DFT results

RPBE ΔSCF on r²SCAN+rVV10 geometries gives an O atom (in C3NiO3; bonded to C; O-C 1.13 Å) of the adsorbed product of the step Ni(CO)4 → Ni(CO)3* + CO* on bare Pt(111) (coverage 0.94 per nm²) (remark: not checked against measurements; the program warned about the relaxation's electronic state; the product may have lower forms; a charge-transfer final state, so the main line may lie higher) an O 1s BE shift (after adding the work function of the surface without adsorbates, reference: O attached to C in Ni(CO)4 vapor) of -1.91 eV.

HISS + one-dimensional multiphonon theory with HSE06 coupling gives a Mn substitutional on Al (Mn(Al)) in α-aluminum oxide (total magnetic moment 3 μB for q = +1 and 4 μB for q = 0) (remark: a lower electronic state was found; the carrier changes its orbital on the way; depends on where the coupling is taken; such values missed their lab check badly, and real capture can be far faster) a direct multiphonon hole capture cross-section at room temperature, charge state 0 of 1.9e-20 cm².

RPBE predicts that B diffusion along the coherent interface of Rh(111) with Ru(0001) (1:1 coincidence cell, rotation angle 0°, Ru strained by -0.6% and -0.6%) (remark: the same calculation in r2SCAN missed its lab check; an idealized interface) has a solute segregation energy from the preferred site in bulk rhodium (negative for binding) of -0.08 eV.

DD-PBE0 on HSE06 geometries predicts that an Ir interstitial (Ir(i)) in baddeleyite-type hafnia (charge 0, spin 1/2, about C1 symmetry, nucleus: O with 4 Hf at 2.06 to 2.38 Å, 2.54 Å from the atom with the most spin) (remark: this charge is never the stable one) has a ¹⁷O hyperfine coupling (Axx + Ayy + Azz)/3 of -8.83 MHz, a ¹⁷O anisotropic HFCC A_aniso (A∥ = A_iso + 2A_aniso) of -2.54 MHz, an eQV_zz/h at the ¹⁷O nucleus of -1.05 MHz and a spin density integrated over the atom's Voronoi cell of 0.017 electrons.

HSE06-D3(BJ)//r²SCAN+rVV10 gives the etch step CH3F(g) → CH3 (on 1 O) + F (on 2 Ga), with the surface's Ga-O parted (CH3F breaking its C-F bond) on clean (010)-oriented β-Ga2O3 surface (supercell cross-section 1.37 nm²) (remark: not checked against measurements; the surface is metastable, as it has a lower form) a forward barrier from the adsorbed state of 1.67 eV, a ΔE‡ measured from the separated reactants of 0.92 eV and a reverse activation barrier of 2.89 eV.

optB86b-vdW gives a bilayer of GaSe-type Ga2SeTe (Se-Ga-Ga-Te from the bottom) in AbbA BaaB stacking (stacking sequence read from the bottom up, capital letters denote anions) (remark: not checked against measurements; sensitive to the choice of valence shells) an interlayer separation measured between the facing planes of atoms of 3.348 angstrom.

HSE06-D3(BJ)//r²SCAN+rVV10 with a ωB97M-V cluster correction predicts that the etch step (*Ge)2(*GeH)GeBr + H2O(g) → (*Ge)2GeBr(OH) + *GeH2 (H2O breaking the Ge-Ge dimer bond) on (2×1) Ge(100) with one hydrogen atom chemisorbed on each atom of the surface dimers (supercell cross-section 1.28 nm²) (remark: not checked against measurements) has an adsorption energy ΔE_ads of the unreacted species (more negative = more strongly bound) of -0.25 eV and a ΔE_rxn from isolated reactants to product of -0.08 eV.

rev-vdW-DF2 predicts that the band of the antisymmetric deformation of CH3 bonded to In and Mo (the higher in wavenumber of 2 such; one mode per cell) at the reacting site after the step InMe3 → InMe2* + Me* on bare molybdenum (110) substrate (supercell cross-section 1.1 nm²) (remark: not checked against measurements; the product may have lower forms) has a surface-normal component of the infrared intensity per cell of 3.2 km/mol.

PBEsol gives Mg at the coincidence-lattice interface between Rh(111) and Si-terminated 3C-SiC(111) (areal solute density 1/0.75 nm⁻², commensurate 4:3 surface cells, θ = 30°, ε(SiC) = 0.7%, 0.7%) (remark: the same calculation in r2SCAN missed its lab check; an idealized interface, with no sites tried inside the SiC; the conductor would break within itself first) a Rice-Wang change in work of separation per solute atom, solute on the Rh fracture surface (negative if embrittling) of -0.52 eV.

harmonic transition-state theory on rev-vdW-DF2 predicts that the reaction Ru(CH2CHCHCH2)(PhEt)* → Ru(cyclo[C(CHCH3)CHCHCHCHCH])(CH2CHCHCH2)* + H* on Ru(0001) precovered with 5.0 O per nm² (1.59 nm² cell, PhEt: ethylbenzene) (remark: this method missed its lab check on clean surfaces' barriers; a pose with a barely broken bond is lower; an adsorbed state may be short-lived; may be too fast, as any rise to the separated fragments isn't counted) has a log10 k_fwd (s⁻¹) at 200 °C of 10.2, a log10 k_fwd (s⁻¹) at 300 °C of 10.8 and a log10 k_fwd (s⁻¹) at 400 °C of 11.2.

ωB97X-D3(BJ) predicts that the transition state of the gas-phase ligand exchange SiH3OCH3 + BH3 → SiH4 + BH2OCH3 (singlet path) has a Si-O distance (breaking bond) of 2.09 angstrom, a Mayer bond index of the breaking Si···O bond of 0.38, a B-H distance (breaking bond) of 1.38 angstrom, a Mayer bond index of the breaking B···H bond of 0.41, a d(Si–H) of the forming bond of 1.59 angstrom and a MBO of the forming Si–H bond of 0.56.

r2SCAN gives a near-interfacial O vacancy in the am-Al2O3/ZnO(11-20) heterostructure (0.5 Å into the ZnO from interface 1, total charge +2, reaction: H in the O vacancy + H on a nearby anion → the vacancy + H2) (remark: one path at one site in one model; not checked against measurements) a reverse energy barrier of 0.11 eV.